First-principles data

| Formula | System | Functional | Remark | Relative energy with respect to the ferroelectric Pca2_1 phase [meV per formula unit] |
|---|---|---|---|---|
| non-polar orthorhombic (Pbcn) Hf0.75Zr0.25O2 with uncompensated vacancies on 1.56% of the O sites | stress-free, one quasi-random Hf24Zr8O63 cell | GGA-PBEsol | not checked against measurements | 92.8 |